HSE06 predicts that Al2Fe3Ga (P4/mmm) (remark: doubtful: it relaxed to a cell whose proportions differ from the given one's by over 8%) has a volume of 13.6 Å^3/atom. PBEsol gives Co2MnMo (P4/mmm) a net magnetic moment μ of 0.27 μB/atom. optB88-vdW gives LaLuSe3 (Pnma) (remark: doubtful: it includes the strain energy of another functional's geometry) a formation energy per atom of -2.01 eV atom⁻¹. LDA gives MgSn2Zn2O5 (R3m) (remark: doubtful: it includes the strain energy of another functional's geometry) a formation energy per atom of -1.50 eV atom⁻¹. r²SCAN+D3(BJ)-ATM gives Cu2In (Cmcm) ((001) in-plane biaxial strain of +1%) a volume of 14.9 Å^3/atom. PBEsol predicts that AsSeSn2 (R-3m) (keeping the Sn2AsTe lattice) has a mean distance to the closest neighbouring atom of 2.963 Å and a mean distance between the selenium site and the 6 closest atoms of 3.054 Å. MACE-MPA-0 (machine-learned potential) predicts that W2TiMoSi4 (Pm) has a formation energy per atom of -0.26 eV atom⁻¹. LDA gives Ge2MnSe4 (R-3m) a net magnetic moment μ of 0.40 μB/atom. HSE06 gives CoMgSb (F-43m) a lowest zone-center optical phonon frequency (negative if imaginary) of 193.8 cm-1. rigid-ion Morse (force field) gives t-zirconium(IV) oxide (sheared by +1.5% between the [100] and [001] axes) (remark: doubtful) an elastic strain energy of 0.859 meV atom⁻¹ and a shear stress σ_s of 1.663 GPa. PBEsol predicts that YScAg4 (C2/m) (+1.5% biaxial strain in the (010) plane, other dimensions held) has a lowest zone-center optical phonon frequency (negative if imaginary) of 74.38 cm-1. HSE06 gives AsK2Li (R3m) (keeping the K2LiSb lattice) a calculated E_g^dir of 0.855 eV. r2SCAN gives TiZr3 (Pm-3m) an electron-phonon resistivity at 300 K of 43.2 μΩ-cm. SG4 gives As3B4GaPSb (P1) (uniaxial [100] strain of -2.4%, laterally clamped) an elastic strain energy of 6.335 meV atom⁻¹ and a stress along the uniaxial loading direction (positive for tension) of -5.502 GPa. DD-RSH-CAM predicts that PtRb2Se2 (Immm) has a calculated E_g^dir of 3.277 eV. r2SCAN gives F6SnSr (R-3m) a ρ of 4.840 g cm⁻³, a mean distance to the closest neighbouring atom of 2.054 Å, a lattice constant a of 7.260 Å, a length of lattice vector c of 7.223 Å and a mean distance between the tin site and the 6 closest atoms of 1.968 Å.